With PBE, we obtain for ordered Hf₀.₅Zr₁.₅CrN₃ (P-3m1) an energy of formation of -1.03 eV/atom.
With PET-OMat-S (machine-learned potential), we obtain for PbZn₄Se₅ (I4/mmm) an energy of formation of -0.35 eV/atom.
With PET-MAD-S 1.6 (machine-learned potential), we obtain for Ag3Cu4Al3 (P3m1) an energy of formation of 0.01 eV/atom.
In experiments on CuSe (P63/mmc), the formation enthalpy is -39.5 kJ/mol (298 K). With SCAN, we obtain for klockmannite copper(II) selenide (P6₃/mmc) (remark: doubtful: it includes the strain energy of another functional's geometry) an energy of formation of -0.15 eV/atom.
Calculations on HfZr2S6 (P-3m1) with optB88-vdW (remark: doubtful: it includes the strain energy of another functional's geometry) yield an energy of formation of -1.80 eV/atom.
With PBE+U, we obtain for Eu₃Rh₃Sb₄ (I-43d) an energy of formation of -0.63 eV/atom.
With PBE, we obtain for ordered Ba₀.₅Sr₀.₅PbO₃ (P4/mmm) (remark: doubtful: it includes the strain energy of another functional's geometry) an energy of formation of -1.58 eV/atom.
With SevenNet-0+D3(BJ) (machine-learned potential), we obtain for Hg₂ZnTe₃ (C2) (remark: doubtful: it relaxed to a cell whose proportions differ from the given one's by over 8%) an energy of formation of -0.16 eV/atom.
With PBEsol, we obtain for CsRbGe2Cl6 (Pm) an energy of formation of -1.36 eV/atom.
Calculations on ScIn₂Al₃N₆ (P31m) with MACE-MPA-0 (machine-learned potential) yield an energy of formation of -0.91 eV/atom.
With PBEsol, we obtain for ordered Hf₀.₂₅Zr₀.₅Ti₀.₂₅O₂ (Amm2) an energy of formation of -3.40 eV/atom.
In the lab, RuO2 (tetragonal, P42/mnm) shows a formation enthalpy of -305 kJ/mol (298 K). Calculations on RuO2 (I41/amd) with MACE-MPA-0 (machine-learned potential) yield an energy of formation of -0.99 eV/atom.
Calculations on MnCuV₂O₇ (C2) with PBE yield an energy of formation of -1.93 eV/atom.
Calculations on LiNbO3-type zinc metastannate (R3c) with PBE (remark: doubtful: it includes the strain energy of another functional's geometry) yield an energy of formation of -1.51 eV/atom.
Calculations on GeBiSbSe₄ (R3m) with vdW-DF-C09 yield an energy of formation of -0.10 eV/atom.
Calculations on aluminum niobate (P-4m2) with WC (remark: doubtful: it includes the strain energy of another functional's geometry) yield an energy of formation of -2.71 eV/atom.
With MACE-MPA-0 (machine-learned potential), we obtain for Sr₂HfPbO₆ (Amm2) an energy of formation of -2.64 eV/atom.
Calculations on PdCoSi₂ (P4mm) with PBEsol yield an energy of formation of -0.54 eV/atom.
Calculations on In₂BP₂As (Imm2) with PET-OMAD-S (machine-learned potential) yield an energy of formation of -0.07 eV/atom.
With MACE-MPA-0 (machine-learned potential), we obtain for PbCaSn₂O₆ (P4/mmm) an energy of formation of -1.87 eV/atom.
With MACE-MPA-0 (machine-learned potential), we obtain for Pb₃HfNb₂O₉ (Cmmm) an energy of formation of -2.27 eV/atom.
With PBEsol, we obtain for Pd₃Pt₃Si₂ (Pmmm) an energy of formation of -0.44 eV/atom.
With LDA, we obtain for ReTcO₆ (P4/mmm) (remark: doubtful: it includes the strain energy of another functional's geometry) an energy of formation of -1.88 eV/atom.
With MACE-MPA-0 (machine-learned potential), we obtain for ordered NaCl₀.₅Br₀.₅ (P4/mmm) an energy of formation of -1.65 eV/atom.